DFT-PBEsol gives cubic Cr3Ge (Pm-3m) a lattice constant a of 3.616 Å, a density of 8.027 g/cm³, a mean distance to the nearest neighbour of 2.557 Å and a shortest distance from Cr to another atom of 2.557 Å. In experiments on Cr3Ge (cubic, Pm-3n), the density is 7.28 g/cm³.
rev-vdW-DF2 gives trigonal Al2Ga2N3As (P3m1) a volume of 14 Å³/atom.
DFT-PBEsol predicts that monoclinic AlGaAs2 (Cm) has an energy relative to the Cm order with 44% unlike pairs of 0.125 meV/atom.
PBE0@PBE predicts that monoclinic In5Al3P7As (Cm) (ε_biax = +3% in the (001) plane) has a theoretical smallest direct gap of 2.434 eV.